DFT results

- CH$_{3}$CH(CH$_{3}$)OH on CH$_{2}$CHCHCH$_{2}$/Mo(110) at a precoverage of 1.8 CH$_{2}$CHCHCH$_{2}$/nm², surface cell area 1.12 nm²: rev-vdW-DF2 (remark: the layer has a lower arrangement that the search missed) shortest bond from adsorbate O to surface Mo 2.37 Å, C-C bond length within the adsorbate 1.51 Å, C-O bond length within the adsorbate 1.49 Å